First-principles data

crystal  system  functional  remark  transition level above valence band of amorphous Al2O3 (+2/+1) [eV]  transition level above valence band of amorphous Al2O3 (+1/0) [eV]
an O vacancy with added N near the interface of amorphous Al2O3 on amorphous SiO2  0.6 Å into the amorphous Al2O3 from interface 1  TASK  one site in one model; the glass itself may hold the carrier; an unsure charge correction; the same calculation in HSE06 missed its lab check  0.55  0.39